Computed values

crystal & symmetry & functional & result & lab value \\
\hline
SiBr$_{3}$ & C2/m, #12 & r2SCAN+rVV10 shifted to the HSE06 gap & n(589 nm, E ⊥ ab) 1.80; real part of the refractive index for E ∥ a at 589 nm 1.92; refractive index n$_{b}$ at 589 nm 1.92 & - \\
NbNdNaKO$_{5}$ & P4/nmm, #129 & r2SCAN shifted to the HSE06 gap & index of refraction at 589 nm for light polarized perpendicular to the c-axis 1.91; c-axis refractive index at 589 nm 1.89 & - \\
BaCu2Te2Se6 & P-1 & r2SCAN+rVV10 shifted to the HSE06 gap & principal refractive index at 589 nm (25° from b) 1.78; principal refractive index at 589 nm (axis inclined 27° to c) 3.74; n (λ = 589 nm, E at 51° to a) 4.37 & - \\
LiCaBO3 & Pbca & r2SCAN shifted to the HSE06 gap & real part of the refractive index for E ∥ a at 589 nm 1.68; refractive index n$_{b}$ at 589 nm 1.72; c-axis refractive index at 589 nm 1.67 & - \\
AgBi3S5 & C2/m & r2SCAN shifted to the HSE06 gap with spin–orbit coupling & refractive index (589 nm, nearly ⊥ ab plane) 4.00; n (λ = 589 nm, E at 9° to a) 4.43; refractive index n$_{b}$ at 589 nm 4.99 & - \\
Bi2AlS4Cl & C2/m & r2SCAN+rVV10 shifted to the HSE06 gap & refractive index (589 nm, nearly ⊥ ab plane) 3.02; n (λ = 589 nm, E at 8° to a) 3.21; refractive index n$_{b}$ at 589 nm 3.23 & - \\
LaNbO4 & P2/c & r2SCAN shifted to the HSE06 gap & principal refractive index at 589 nm (axis inclined 13° to c) 2.08; refractive index n$_{b}$ at 589 nm 2.11; n (λ = 589 nm, E at 18° to a) 2.23 & LaNbO4 (fergusonite, C2/c): refractive index 2.077 (single crystal, least principal value) \\
TiAmSiO$_{5}$ & Cc, #9 & r2SCAN+U shifted to the HSE06 gap & refractive index at 589 nm nearly normal to the bc plane 1.11; refractive index n$_{b}$ at 589 nm 1.82; principal refractive index at 589 nm (axis inclined 4° to c) 2.19 & - \\
Li2SrTa2O7 & Cmcm & r2SCAN shifted to the HSE06 gap & real part of the refractive index for E ∥ a at 589 nm 2.07; refractive index n$_{b}$ at 589 nm 2.04; c-axis refractive index at 589 nm 2.04 & - \\
rubidium carnallite (RbMgCl$_{3}$·6H$_{2}$O) & - & r2SCAN shifted to the HSE06 gap & real part of the refractive index for E ∥ a at 589 nm 1.50; c-axis refractive index at 589 nm 1.51; refractive index n$_{b}$ at 589 nm 1.52 & - \\
NbSeI$_{3}$ & C2/c, #15 & r2SCAN+rVV10 shifted to the HSE06 gap & refractive index n$_{b}$ at 589 nm 2.92; c-axis refractive index at 589 nm 3.47; refractive index n at 589 nm for polarisation normal to (100) 3.94 & - \\
Ag$_{2}$H$_{3}$F$_{6}$ & C2/c, #15 & r2SCAN shifted to the HSE06 gap & refractive index n$_{b}$ at 589 nm 0.69; n (λ = 589 nm, E at 6° to a) 1.28; refractive index (589 nm, nearly ⊥ ab plane) 1.60 & - \\
In$_{3}$K$_{2}$CsCl$_{6}$ & C2/m, #12 & r2SCAN+rVV10 shifted to the HSE06 gap & n (λ = 589 nm, E at 34° to a) 1.93; principal refractive index at 589 nm (axis inclined 30° to c) 1.94; refractive index n$_{b}$ at 589 nm 1.95 & - \\
alpha-Hg2MoO4 & C2/c & r2SCAN+rVV10 shifted to the HSE06 gap & refractive index n$_{b}$ at 589 nm 2.47; n (λ = 589 nm, E at 29° to a) 2.68; principal refractive index at 589 nm (axis inclined 54° to c) 3.08 & - \\
PaTmN$_{2}$Se & I4mm, #107 & r2SCAN shifted to the HSE06 gap & index of refraction at 589 nm for light polarized perpendicular to the c-axis 3.31; c-axis refractive index at 589 nm 2.91 & - \\
MnPbSr$_{2}$Br$_{8}$ & P2/m, #10 & r2SCAN+U+rVV10 shifted to the HSE06 gap & n (λ = 589 nm, E at 40° to a) 1.92; principal refractive index at 589 nm (axis inclined 40° to c) 1.96; refractive index n$_{b}$ at 589 nm 2.01 & - \\
Mg$_{7}$Sr$_{6}$H$_{26}$ & C2/m, #12 & r2SCAN shifted to the HSE06 gap & n (λ = 589 nm, E at 64° to a) 1.99; principal refractive index at 589 nm (axis inclined 26° to c) 2.00; refractive index n$_{b}$ at 589 nm 2.01 & - \\
CH$_{6}$GeI$_{3}$N$_{3}$ & P2$_{1}$/c, #14 & r2SCAN+rVV10 shifted to the HSE06 gap & principal refractive index at 589 nm (axis inclined 50° to c) 2.21; n (λ = 589 nm, E at 20° to a) 2.25; refractive index n$_{b}$ at 589 nm 2.26 & - \\
CdLi$_{2}$GeF$_{8}$ & Cmmm, #65 & r2SCAN shifted to the HSE06 gap & real part of the refractive index for E ∥ a at 589 nm 1.45; refractive index n$_{b}$ at 589 nm 1.47; c-axis refractive index at 589 nm 1.46 & - \\
Ga$_{4}$BaSb$_{2}$O$_{12}$ & I4/m, #87 & r2SCAN shifted to the HSE06 gap & index of refraction at 589 nm for light polarized perpendicular to the c-axis 1.88; c-axis refractive index at 589 nm 1.91 & - \\
Li2NpMoO6 & R3 & r2SCAN shifted to the HSE06 gap & index of refraction at 589 nm for light polarized perpendicular to the c-axis 2.66; c-axis refractive index at 589 nm 2.71 & - \\
CuGa$_{2}$Se$_{4}$O$_{12}$ & P2$_{1}$/c, #14 & r2SCAN+rVV10 shifted to the HSE06 gap & refractive index n$_{b}$ at 589 nm 1.83; principal refractive index at 589 nm (axis inclined 3° to c) 1.85; refractive index at 589 nm nearly normal to the bc plane 1.86 & - \\
C$_{9}$H$_{10}$N$_{2}$O & P$\bar{1}$, #2 & r2SCAN+rVV10 shifted to the HSE06 gap & n (λ = 589 nm, E at 22° to a) 1.58; principal refractive index at 589 nm (9° from b) 1.94; principal refractive index at 589 nm (axis inclined 57° to c) 2.13 & - \\
C$_{2}$H$_{12}$N$_{6}$O$_{8}$S$_{2}$Zn & I$\bar{4}$2d, #122 & r2SCAN+rVV10 shifted to the HSE06 gap & index of refraction at 589 nm for light polarized perpendicular to the c-axis 1.57; c-axis refractive index at 589 nm 1.56 & - \\
Mo$_{2}$LaO$_{6}$ & P2$_{1}$, #4 & r2SCAN+U shifted to the HSE06 gap & refractive index n$_{b}$ at 589 nm 2.65; n (λ = 589 nm, E at 13° to a) 2.16; principal refractive index at 589 nm (axis inclined 14° to c) 2.71 & - \\
BaSrMgCl6 & P-31c & r2SCAN+rVV10 shifted to the HSE06 gap & index of refraction at 589 nm for light polarized perpendicular to the c-axis 1.68; c-axis refractive index at 589 nm 1.66 & - \\
LaTlNa$_{2}$Br$_{6}$ & R3, #146 & r2SCAN+rVV10 shifted to the HSE06 gap & index of refraction at 589 nm for light polarized perpendicular to the c-axis 1.85; c-axis refractive index at 589 nm 1.83 & - \\
PbNiS$_{2}$O$_{8}$ & C2/m, #12 & r2SCAN+U shifted to the HSE06 gap & real part of the refractive index for E ∥ a at 589 nm 1.76; refractive index n$_{b}$ at 589 nm 1.77; n(589 nm, E ⊥ ab) 1.80 & - \\
C8H9IO2 & Cmc21 & r2SCAN+rVV10 shifted to the HSE06 gap & real part of the refractive index for E ∥ a at 589 nm 1.89; refractive index n$_{b}$ at 589 nm 1.79; c-axis refractive index at 589 nm 1.78 & - \\
AgKCsSb & P2$_{1}$/m, #11 & r2SCAN+rVV10 shifted to the HSE06 gap & n (λ = 589 nm, E at 28° to a) 2.73; principal refractive index at 589 nm (axis inclined 44° to c) 3.45; refractive index n$_{b}$ at 589 nm 4.15 & - \\
InAs & P42/mnm & r2SCAN+rVV10 shifted to the HSE06 gap & index of refraction at 589 nm for light polarized perpendicular to the c-axis 3.56; c-axis refractive index at 589 nm 3.53 & InAs (F-43m): refractive index 3.44 (long-wavelength electronic limit); InAs (zincblende, F-43m): refractive index 3.52 (298 K) \\
Tm2H4Se & R-3m & r2SCAN shifted to the HSE06 gap & index of refraction at 589 nm for light polarized perpendicular to the c-axis 3.14; c-axis refractive index at 589 nm 2.75 & - \\